Simulation summary

Task: estimate the DFT (r2SCAN) result for the Cu-H pair (Cu on Ru's site and interstitial H) in Ru in P63/mmc (96-site supercell, 3.56 Å apart, sharing 2 host neighbours, H beside 6 Ru).
Answer: nearest H–Ru separation 1.92 Å